We ran r²SCAN on the (110) surface of Co2FeAl [Fm-3m] and found that its surface energy per unit area is 2.53 J m-2.

When the (001) surface of TlHP2O7 [P21/c] is calculated with r²SCAN+rVV10, the surface energy per unit area is 0.57 J m-2.